Calculated properties

Crystal	Space group	Method	Shortest bond length from Y to its first coordination sphere [Å]	Largest Y–ligand distance in the first coordination shell [Å]
Y₆ScGaN₈	C2/m, No. 12	PBE	2.370	2.467
yttrium orthotantalate	P2₁, No. 4	PBEsol	2.157	2.468